Calculated properties

## gaseous Sn(iPr)(NMe2), name: (dimethylamido)(isopropyl)tin
binary-encounter-Bethe (BEB) theory on Hartree-Fock orbitals with an ωB97M-V threshold results
remark: not checked against measurements
total electron-impact ionization cross section at 8 eV: 0.124 Å²
total electron-impact ionization cross section at 10 eV: 0.946 Å²
total electron-impact ionization cross section at 12 eV: 1.99 Å²
total electron-impact ionization cross section at 15 eV: 3.93 Å²
total electron-impact ionization cross section at 20 eV: 8.37 Å²
total electron-impact ionization cross section at 30 eV: 14.7 Å²

## gaseous InEt, name: ethylindium
binary-encounter-Bethe (BEB) theory on Hartree-Fock orbitals with an ωB97M-V threshold results
remark: not checked against measurements
total electron-impact ionization cross section at 8 eV: 0.269 Å²
total electron-impact ionization cross section at 10 eV: 0.981 Å²
total electron-impact ionization cross section at 12 eV: 1.63 Å²
total electron-impact ionization cross section at 15 eV: 2.90 Å²
total electron-impact ionization cross section at 20 eV: 5.14 Å²
total electron-impact ionization cross section at 30 eV: 7.96 Å²

## gaseous Hf(OMe), name: methoxohafnium
binary-encounter-Bethe (BEB) theory on Hartree-Fock orbitals with an ωB97M-V threshold results
remark: not checked against measurements; its ionization threshold is unsure; Hartree-Fock's electronic state may differ from DFT's
total electron-impact ionization cross section at 8 eV: 0.980 Å²
total electron-impact ionization cross section at 10 eV: 2.38 Å²
total electron-impact ionization cross section at 12 eV: 3.48 Å²
total electron-impact ionization cross section at 15 eV: 4.92 Å²
total electron-impact ionization cross section at 20 eV: 6.83 Å²
total electron-impact ionization cross section at 30 eV: 9.08 Å²

## gaseous InCpMe2, name: (cyclopentadienyl)dimethylindium
binary-encounter-Bethe (BEB) theory on Hartree-Fock orbitals with an ωB97M-V threshold results
remark: not checked against measurements
total electron-impact ionization cross section at 8 eV: 0.00335 Å²
total electron-impact ionization cross section at 10 eV: 0.971 Å²
total electron-impact ionization cross section at 12 eV: 2.13 Å²
total electron-impact ionization cross section at 15 eV: 4.11 Å²
total electron-impact ionization cross section at 20 eV: 8.62 Å²
total electron-impact ionization cross section at 30 eV: 15.0 Å²

## gaseous TiCl, name: titanium monochloride
binary-encounter-Bethe (BEB) theory on Hartree-Fock orbitals with an ωB97M-V threshold results
remark: not checked against measurements; Hartree-Fock's electronic state may differ from DFT's
total electron-impact ionization cross section at 8 eV: 0.296 Å²
total electron-impact ionization cross section at 10 eV: 0.834 Å²
total electron-impact ionization cross section at 12 eV: 1.39 Å²
total electron-impact ionization cross section at 15 eV: 2.73 Å²
total electron-impact ionization cross section at 20 eV: 4.51 Å²
total electron-impact ionization cross section at 30 eV: 6.37 Å²

## gaseous Ge(OEt), name: ethoxogermanium
binary-encounter-Bethe (BEB) theory on Hartree-Fock orbitals with an ωB97M-V threshold results
remark: not checked against measurements
total electron-impact ionization cross section at 8 eV: 0.349 Å²
total electron-impact ionization cross section at 10 eV: 0.866 Å²
total electron-impact ionization cross section at 12 eV: 1.33 Å²
total electron-impact ionization cross section at 15 eV: 2.38 Å²
total electron-impact ionization cross section at 20 eV: 4.56 Å²
total electron-impact ionization cross section at 30 eV: 7.69 Å²

## gaseous Zr(OtBu)2, name: bis(tert-butoxo)zirconium
binary-encounter-Bethe (BEB) theory on Hartree-Fock orbitals with an ωB97M-V threshold results
remark: not checked against measurements; Hartree-Fock's electronic state may differ from DFT's; spin-contaminated
total electron-impact ionization cross section at 8 eV: 1.04 Å²
total electron-impact ionization cross section at 10 eV: 1.99 Å²
total electron-impact ionization cross section at 12 eV: 2.75 Å²
total electron-impact ionization cross section at 15 eV: 4.80 Å²
total electron-impact ionization cross section at 20 eV: 10.5 Å²
total electron-impact ionization cross section at 30 eV: 19.1 Å²

## gaseous Rh(CO)(N2), name: carbonyl(dinitrogen)rhodium
binary-encounter-Bethe (BEB) theory on Hartree-Fock orbitals with an ωB97M-V threshold results
remark: not checked against measurements; Hartree-Fock's electronic state may differ from DFT's
total electron-impact ionization cross section at 8 eV: 0.0319 Å²
total electron-impact ionization cross section at 10 eV: 0.323 Å²
total electron-impact ionization cross section at 12 eV: 0.926 Å²
total electron-impact ionization cross section at 15 eV: 2.00 Å²
total electron-impact ionization cross section at 20 eV: 3.74 Å²
total electron-impact ionization cross section at 30 eV: 6.92 Å²

## gaseous W(C6H6), name: (benzene)tungsten
binary-encounter-Bethe (BEB) theory on Hartree-Fock orbitals with an ωB97M-V threshold results
remark: not checked against measurements; Hartree-Fock's electronic state may differ from DFT's; a ground state's spin is unsure
total electron-impact ionization cross section at 8 eV: 1.27 Å²
total electron-impact ionization cross section at 10 eV: 2.80 Å²
total electron-impact ionization cross section at 12 eV: 4.34 Å²
total electron-impact ionization cross section at 15 eV: 6.68 Å²
total electron-impact ionization cross section at 20 eV: 10.4 Å²
total electron-impact ionization cross section at 30 eV: 15.5 Å²

## gaseous Fe(dmbd), name: (2,3-dimethylbutadiene)iron
binary-encounter-Bethe (BEB) theory on Hartree-Fock orbitals with an ωB97M-V threshold results
remark: not checked against measurements; its ionization threshold is unsure; Hartree-Fock's electronic state may differ from DFT's
total electron-impact ionization cross section at 8 eV: 0.505 Å²
total electron-impact ionization cross section at 10 eV: 1.45 Å²
total electron-impact ionization cross section at 12 eV: 2.32 Å²
total electron-impact ionization cross section at 15 eV: 3.93 Å²
total electron-impact ionization cross section at 20 eV: 7.54 Å²
total electron-impact ionization cross section at 30 eV: 12.8 Å²

## gaseous Sn(vinyl)3, name: trivinyltin
binary-encounter-Bethe (BEB) theory on Hartree-Fock orbitals with an ωB97M-V threshold results
remark: not checked against measurements
total electron-impact ionization cross section at 8 eV: 0.172 Å²
total electron-impact ionization cross section at 10 eV: 0.576 Å²
total electron-impact ionization cross section at 12 eV: 1.82 Å²
total electron-impact ionization cross section at 15 eV: 4.13 Å²
total electron-impact ionization cross section at 20 eV: 8.14 Å²
total electron-impact ionization cross section at 30 eV: 13.9 Å²

## gaseous GaH2(PH3), name: dihydrido(phosphine)gallium
binary-encounter-Bethe (BEB) theory on Hartree-Fock orbitals with an ωB97M-V threshold results
remark: not checked against measurements
total electron-impact ionization cross section at 8 eV: 0.348 Å²
total electron-impact ionization cross section at 10 eV: 0.838 Å²
total electron-impact ionization cross section at 12 eV: 1.42 Å²
total electron-impact ionization cross section at 15 eV: 2.58 Å²
total electron-impact ionization cross section at 20 eV: 4.65 Å²
total electron-impact ionization cross section at 30 eV: 7.22 Å²